{"formula": "vapor-phase ligand metathesis of TaI₅ with Al(C₂H₅)₃ giving Ta(C₂H₅)I₄ and Al(C₂H₅)₂I", "xc": "ωB97M-V//ωB97X-D3(BJ)", "remark": "not checked against measurements", "Δ‡H at 298 K (singlet PES, referenced to separated reactants) [kJ/mol]": -36.5}
{"formula": "reaction of SiH₂I₂ with HCOOH to form SiH₂IOCHO and HI in the gas phase", "xc": "r2SCAN-D4//ωB97X-D3(BJ)", "remark": "the same calculation in ωB97M-V missed its lab check on activation energies", "Δ‡H at 298 K (singlet PES, referenced to separated reactants) [kJ/mol]": 53.5}
{"formula": "the gas-phase ligand exchange NbI5 + SiH3N(CH3)2 → Nb(N(CH3)2)I4 + SiH3I", "xc": "PBE0-D3(BJ)//ωB97X-D3(BJ)", "remark": "not checked against measurements", "Δ‡H at 298 K (singlet PES, referenced to separated reactants) [kJ/mol]": 38.6}
{"formula": "vapor-phase ligand metathesis of SiH₂Cl₂ with Al(C₂H₅)₃ giving SiHCl₂CH₂CH₃ and AlH(C₂H₅)₂", "xc": "ωB97M-V//ωB97X-D3(BJ)", "remark": "not checked against measurements", "Δ‡H at 298 K (singlet PES, referenced to separated reactants) [kJ/mol]": 54.6}
{"formula": "vapor-phase ligand metathesis of VOCl₃ with Zn(C₂H₅)₂ giving VO(C₂H₅)Cl₂ and Zn(C₂H₅)Cl", "xc": "ωB97M-V//ωB97X-D3(BJ)", "remark": "not checked against measurements", "Δ‡H at 298 K (singlet PES, referenced to separated reactants) [kJ/mol]": 14.1}
{"formula": "gas-phase reaction WHF4 → WF3 + HF", "xc": "ωB97M(2)//PBE0-D3(BJ)", "remark": "not checked against measurements; the saddle lies below the separated products; the products need a change of spin", "single-step enthalpy barrier at 298 K [kJ/mol]": 193.5}
{"formula": "the gas-phase reaction BiH2Br → BiH + HBr", "xc": "ωB97M(2)//ωB97M-V", "remark": "not checked against measurements; the products need a change of spin", "single-step enthalpy barrier at 298 K [kJ/mol]": 138.1}
{"formula": "the gas-phase reaction BEt3 + HF → BEt2F + C2H6", "xc": "ωB97M-V//PBE0-D3(BJ)", "remark": "not checked against measurements; the barrier from the reactants' complex may be much higher", "one-step enthalpic barrier at 298 K, measured from the isolated reactants [kJ/mol]": 73.1, "one-step Gibbs activation energy at 298 K and 1 bar with respect to the free reactants [kJ/mol]": 116, "one-step Gibbs activation energy at 500 K and 1 bar with respect to the free reactants [kJ/mol]": 144, "one-step Gibbs activation energy at 700 K and 1 bar with respect to the free reactants [kJ/mol]": 173}
{"formula": "gas-phase reaction CH3C(CH3)C(CH3)CH3 → dmbd + H2", "case": "dmbd: 2,3-dimethylbutadiene", "xc": "RPBE//PBE0-D3(BJ)", "remark": "the same calculation in ωB97M-V missed its lab check on main-group barriers", "single-step activation enthalpy at 298 K [kJ/mol]": 228.1}
{"formula": "the gas-phase reaction Ta(CH3O)5 → Ta(CH3O)3(HCHO) + CH3OH", "xc": "r2SCAN-D4//PBE0-D3(BJ)", "remark": "the same calculation in ωB97M-V missed its lab check on main-group barriers; the saddle lies below the separated products", "single-step activation enthalpy at 298 K [kJ/mol]": 177.6}
{"formula": "gas-phase reaction WCp2H2 + H2O → WCpH2(OH) + CpH", "xc": "ωB97M-V//PBE0-D3(BJ)", "remark": "not checked against measurements; the barrier from the reactants' complex may be much higher", "one-step enthalpic barrier at 298 K, measured from the isolated reactants [kJ/mol]": 179.4, "one-step Gibbs activation energy at 298 K and 1 bar with respect to the free reactants [kJ/mol]": 225, "one-step Gibbs activation energy at 500 K and 1 bar with respect to the free reactants [kJ/mol]": 256, "one-step Gibbs activation energy at 700 K and 1 bar with respect to the free reactants [kJ/mol]": 286}
{"formula": "gas-phase reaction Ru(thd)2(CO)2 + NH3 → Ru(NH2)(thd)(CO)2 + Hthd", "case": "thd: 2,2,6,6-tetramethyl-3,5-heptanedionato", "xc": "ωB97M-V//PBE0-D3(BJ)", "remark": "not checked against measurements; the saddle lies below the separated products; the barrier from the reactants' complex may be much higher", "one-step enthalpic barrier at 298 K, measured from the isolated reactants [kJ/mol]": 134.2, "one-step Gibbs activation energy at 298 K and 1 bar with respect to the free reactants [kJ/mol]": 179, "one-step Gibbs activation energy at 500 K and 1 bar with respect to the free reactants [kJ/mol]": 210, "one-step Gibbs activation energy at 700 K and 1 bar with respect to the free reactants [kJ/mol]": 242}
{"formula": "gas-phase reaction P(NEt2)3 + NH3 → P(NH2)(NEt2)2 + HNEt2", "xc": "r2SCAN-D4//PBE0-D3(BJ)", "remark": "not checked against measurements; the barrier from the reactants' complex may be much higher", "one-step enthalpic barrier at 298 K, measured from the isolated reactants [kJ/mol]": 193.4}
{"formula": "gas-phase reaction Rh(EtCp)(chd) + NH3 → Rh(NH2)(chd) + EtCpH", "case": "chd: 1,3-cyclohexadiene", "xc": "ωB97M(2)//PBE0-D3(BJ)", "remark": "not checked against measurements; the saddle lies below the separated products; the barrier from the reactants' complex may be much higher", "one-step enthalpic barrier at 298 K, measured from the isolated reactants [kJ/mol]": 177.4}
{"formula": "reaction of Al(CH₃)₃ with HCl to form Al(CH₃)₂Cl and CH₄ in the gas phase", "xc": "CCSD(T)//ωB97X-D3(BJ)", "remark": "the same calculation in ωB97M-V missed its lab check on activation energies", "Δ‡H at 298 K (singlet PES, referenced to separated reactants) [kJ/mol]": 1.5}
{"formula": "the gas-phase ligand exchange Nb(CH3)3Cl2 + Si2H6 → NbH(CH3)2Cl2 + CH3SiH2SiH3", "xc": "PBE0-D3(BJ)//ωB97X-D3(BJ)", "remark": "not checked against measurements", "Δ‡H at 298 K (singlet PES, referenced to separated reactants) [kJ/mol]": 95.1}